Calculated properties

| Crystal | Space group | System | observed | Theory | Remark | Result |
|---|---|---|---|---|---|---|
| Ta2WN3 | P3 | Ti substituting for W, 1 in 6 | - | r2SCAN-L | - | density of electronic states g(E) within roughly 0.4 eV on either side of the Fermi level 0.330 states/eV per atom |
| trigonal PdBaSbO₆ | P312 | - | - | DFT-PBEsol | - | volume per atom 15.3 A^3/atom |
| monoclinic Sn₃Ga₂Sr₃ | P2₁/m | point defect Ge(Sn) (9-fold site), 1 of 12 replaced | - | HISS | - | computed E_gap (HOMO-LUMO) 0.000 eV |
| monoclinic ordered W₀.₆Mo₀.₄S₁.₄Se₀.₆ | Cm | 2D slab, 2L | - | HISS+SOC | doubtful | VBM depth below vacuum 5.16 eV |
| tetragonal Sn₂AlNb₅ | I4/mcm | (1 0 1) face, 6.9 Å thick layer | - | DFT (r2SCAN) | - | surface formation energy 2.01 J m⁻² |
| tetragonal CuAg | P4/nmm | (0 0 1) face, 14.0 Å thick layer | - | hybrid DFT (HSE06) | - | density of electronic states g(E) within roughly 0.2 eV on either side of the Fermi level 0.232 states/eV per atom |
| rhombohedral ordered GaP₀.₂As₀.₆Sb₀.₂ | R3m | point defect Bi(As) (site 1 of 3), 1 of 12 replaced | - | r2SCAN+rVV10 | - | substitution energy 1.28 eV |
| monoclinic Pt₃Pd₂Te | C2/m | - | - | DFT-PBEsol | doubtful: the average over energy may be far from the value at the Fermi level itself, and can even change the other way | density of electronic states g(E) within roughly 0.4 eV on either side of the Fermi level 0.721 states/eV per atom |
| orthorhombic NiHfGe₂ | Pmn2₁ | (1 0 0) face, 3.9 Å thick layer | - | r2SCAN+rVV10 | - | density of electronic states g(E) within roughly 0.2 eV on either side of the Fermi level 0.354 states/eV per atom |
| rhombohedral AgPt₃ | R3̄m | (112̄0) face, 6.9 Å thick layer | - | HISS | doubtful: it includes the strain energy of another functional's geometry | surface formation energy 1.69 J m⁻² |
| tetragonal PdPt₃Hf₂ | P4mm | (1 1 0) face, 4.8 Å thick layer | - | DFT-PBEsol | - | surface formation energy 1.66 J m⁻² |
| cubic ScRbCs₂At₆ | Fm3̄m | point defect Scᵢ⁰, relative to the pure elements, supercell of 30 atoms | - | DFT-PBEsol | doubtful | formation energy 1.82 eV |
| orthorhombic Co₅FeZr₆ | Cmmm | (0 1 0) face, 20.0 Å thick layer | - | BEEF-vdW | - | magnetization M 0.28 μ_B/atom |
| monoclinic Cu₂Li₂TeO₆ | C2/m | point defect Hg(Li), 1 of 8 replaced | - | optB86b-vdW | doubtful: it includes the strain energy of another functional's geometry | substitution energy 4.45 eV |
| Ti2NbMoC4 | R-3m | - | - | PET-OMAD-S (machine-learned potential) | - | volume per atom 10.2 A^3/atom |
| CaZrSi2O7 | C2 | Ge substituting for Si, 1 in 6 | - | DFT (r2SCAN) | - | substitution energy 3.76 eV |
| rhombohedral YLaP₂ | R3̄m | - | - | MS-PBEl | doubtful: it includes the strain energy of another functional's geometry | formation energy from the elements -1.68 eV atom⁻¹ |
| tetragonal ordered Sr₀.₈Ca₀.₂O | I4/m | (0 0 1) face, 7.6 Å thick layer | - | hybrid DFT (HSE06) | - | computed lowest direct bandgap 3.562 eV |
| orthorhombic ordered Ga₀.₅In₀.₅As | Pmc2₁ | (1 1 0) face, 3.6 Å thick layer | Ga0.5In0.5As (alloy, F-43m): band gap = 0.72 eV (polycrystal, 300 K, direct, n = 5e16 to 2.5e18 cm-3, photoconductivity) | GW (G₀W₀@r2SCAN) | - | computed band gap 3.05 eV |
| monoclinic GaPd₂Sr₂ | C2/c | - | - | hybrid DFT (HSE06) | doubtful: it includes the strain energy of another functional's geometry | formation energy from the elements -0.77 eV atom⁻¹ |
| orthorhombic SnAl₂Sr₃Ge | Imm2 | (1 0 0) face, 10.8 Å thick layer | - | v2-sregTM | - | density of electronic states g(E) within roughly 0.2 eV on either side of the Fermi level 0.685 states/eV per atom |
| In2NAs | Pmc21 | neutral In vacancy (site 1 of 2), 32-atom cell, from the pure elements | - | hybrid DFT (HSE06) | doubtful: it includes the strain energy of another functional's geometry | formation energy 4.19 eV |
| monoclinic ZrMgLi₂S₄ | P2/m | - | - | DFT-PBEsol | doubtful | orientationally averaged electronic relative permittivity εr,∞ 7.439; mean long-wavelength refractive index 2.728 |
| orthorhombic SrS₂O | Aea2 | - | - | LAK | - | volume per atom 23.5 A^3/atom |